Computed values

When orthorhombic Ca8N2P2TeSe (Amm2) is calculated with MACE-MPA-0 (machine-learned potential), the lowest optical phonon frequency at Γ (imaginary shown as negative) is -48.22 1/cm.